Th6Sb3AsP2 in C2/m
functional: r²SCAN+rVV10
occupied P 3p band center relative to the Fermi level: -3.44 eV

Sc6PuO12 in R-3
functional: r2SCAN meta-GGA
magnetic moment on the plutonium atom: 2.01 μB

Y2ScInC in P4/mmm
functional: r2SCAN meta-GGA
occupied In 5p band center relative to the Fermi level: -1.27 eV
carbon 2p occupation number per atom: 3.4
occupied C 2p band center relative to the Fermi level: -2.09 eV

Au₄MgSc in C2/m
functional: r2SCAN meta-GGA
remark: metallic, and in good metals electrons carry most of the heat
ratio of bulk modulus to shear modulus: 3.17
compressional wave velocity: 3.54 km s⁻¹
transverse speed of sound: 1.67 km s⁻¹
average sound speed v_avg: 1.88 km s⁻¹
ΘD: 213 K
κph,min: 0.56 W m-1 K-1

ghiaraite (CaCl₂·4H₂O)
functional: r²SCAN+rVV10
elastic stiffness C45: -2.0 GPa
elastic stiffness C46: -0.3 GPa
elastic stiffness C56: 1.8 GPa

SrInAsO in P63mc
functional: r2SCAN meta-GGA
elastic shear modulus: 31.2 GPa
Young's modulus E: 79.2 GPa
Poisson's ratio: 0.27
mass density: 5.25 g cm⁻³
bulk modulus: 56.1 GPa
A^U: 0.14

Zr2AuZn in Amm2
functional: r2SCAN meta-GGA
real relative permittivity (n² − k²) at 633 nm: -2.7
imaginary part of the relative permittivity at 633 nm: 15

InPtGe in C2/m
functional: r2SCAN meta-GGA
wavelength of the dip in R(λ): 480 nm
reflectance at the local minimum of the reflection spectrum: 51 %

Sn₂MgBa in Pnma
functional: r2SCAN meta-GGA
Drude plasma frequency: 1.50 eV
square root of the mean-square Fermi velocity: 4.18 ×10⁵ m/s
product of resistivity and mean free path: 99.8 ×10⁻¹⁶ Ω m²
smallest intraband plasma frequency: 0.82 eV
largest principal plasma frequency: 2.04 eV
resistivity–mean free path product along the best axis: 60.6 ×10⁻¹⁶ Ω m²

CoNi₃Se₆ in R3
functional: r2SCAN meta-GGA
magnetic moment on the cobalt atom: 0.52 μB

Rb2Ta3Cl9 in C2/m
functional: r²SCAN+rVV10
Bader volume averaged over Rb sites: 27.9 Å3
Bader volume averaged over Ta sites: 13.8 Å3
Bader volume averaged over Cl sites: 29.2 Å3

Fe₆Co₂Sr₇BaO₂₄ in Amm2
functional: r²SCAN+U
Bader volume averaged over Ba sites: 19.4 Å3
Bader volume averaged over Sr sites: 15.0 Å3
Bader volume averaged over Co sites: 7.2 Å3
Bader volume averaged over Fe sites: 6.6 Å3
Bader volume averaged over O sites: 11.7 Å3